We ran GGA-PBEsol on Pb7Ge5O16 in Pm and found that its ΔH_mix relative to Pb3O4 (P42/mbc) and Ge3O4 (P42/mbc) is 155.5 meV per atom. When Pb2GeO4 in Pmc2_1, #26 is calculated with GGA-PBEsol, the ΔH_mix relative to Pb3O4 (P42/mbc) and Ge3O4 (P42/mbc) is 106.6 meV per atom.